DFT results

With PET-OMAD-S (machine-learned potential), we obtain for cubic ScGe2TaS6 (Fm-3m, cubic) a lowest zone-center optical phonon frequency (negative if imaginary) of -200.2 1/cm.
Calculations on HfZr2TiO8 (C222) (+0.8% uniaxial strain along [001]) with r2SCAN meta-GGA yield a lowest zone-center optical phonon frequency (negative if imaginary) of 98.28 1/cm.
Calculations on monoclinic InSe (at 1.5 GPa) with PBEsol+D3 (remark: doubtful) yield a lowest zone-center optical phonon frequency (negative if imaginary) of 22.64 1/cm.
Calculations on In2GaAlSe6 (R3) with MACE-MPA-0 (machine-learned potential) yield a lowest zone-center optical phonon frequency (negative if imaginary) of 31.59 1/cm.
With GGA-PBEsol, we obtain for monoclinic AlGaIn2As4 (Cm, monoclinic) (on the lattice of In2GaAlP4) a lowest zone-center optical phonon frequency (negative if imaginary) of 27.73 1/cm.
Calculations on a free-standing 2D crystal of CuBr (on the lattice of CuI) with GGA-PBEsol yield a lowest zone-center optical phonon frequency (negative if imaginary) of -29.53 1/cm.
Calculations on monoclinic Al4Ga4N7Sb (Pm, monoclinic) with PET-MAD-S 1.6 (machine-learned potential) yield a lowest zone-center optical phonon frequency (negative if imaginary) of 20.54 1/cm.
With PET-OMat-S (machine-learned potential), we obtain for LiLu2ZnIn2 (P-6m2) a lowest zone-center optical phonon frequency (negative if imaginary) of -34.36 1/cm.